Computed values

We ran SOGGA on TiS3 (space group P21/m, #11) and found that its calculated HOMO-LUMO gap is 0.146 eV.